Simulation summary

RuPt2Au (space group P4/mmm) | DFT-r2SCAN | volume 15.4 Å³/atom
Cd2PdCuP2 (space group P-6m2) | DFT-r2SCAN | volume 17.6 Å³/atom
HRhO2 (space group Pmn21) | r²SCAN+D3(BJ) | volume 9.3 Å³/atom
CeSnO4 (space group P4/mmm) | DFT-PBEsol | volume 12.2 Å³/atom
CaMgPH (space group R-3m) | DFT-r2SCAN | volume 18.5 Å³/atom
MgPtIn (space group F-43m) | DFT-HSE06 | volume 21.1 Å³/atom
RhCu2In (space group P4/mmm), +1.2% uniaxial strain along [001] | SevenNet-l3i5 (machine-learned potential) | volume 14.9 Å³/atom
CsInSe2 (space group C2/c) | r²SCAN+D4 | volume 37.4 Å³/atom